Calculated properties

compound	symmetry	functional	remark	⟨d⟩ from the Hf site to its 3 NNs [Å]
rhombohedral HfTiC	R3m, no. 160	r²SCAN	doubtful	2.267